DFT results

With r2SCAN+rVV10, we obtain for the band of the umbrella of CH3 bonded to C (mixed with the wag of CH2 bonded to C and N; 5 modes per cell) at the reacting site after the step Hf(NEtMe)4 → Hf(NEtMe)3* + NEtMe* on p(2×2) buckled-dimer reconstruction of clean Si(100) (cell area 1.2 nm²) (remark: the product may have lower forms) an intensity-weighted average harmonic wavenumber of 1377 cm^-1 and a ν̃_harm with H replaced by ²H of 1120 cm^-1.